First-principles data

formula, space group, case, method, remark, principal ¹⁷⁷Hf hyperfine value (smallest in size) [MHz], principal ¹⁷⁷Hf hyperfine value (middle in size) [MHz], principal ¹⁷⁷Hf hyperfine value (largest in size) [MHz]
monoclinic HfO2, P21/c, "F on O's site next to Y on Hf's site, charge -1, spin 1/2, on the O site with 3 Hf at a mean 2.08 Å, about C1 symmetry, nucleus: Hf with 7 O at 2.07 to 2.25 Å, 3.19 Å from the atom with the most spin", hybrid DFT (HSE06), "hardly checked against measurements for such a metal; the orbital term is left out, and may be large; the isotropic part lacks core polarization", -6.67, -23.7, -25.9